At the DFT (r2SCAN) level, NiPdPtGa (space group Pmmm) shows a second-order elastic constant C44 of 106 GPa, a second-order elastic constant C55 of 94.3 GPa and a second-order elastic constant C66 of 101 GPa.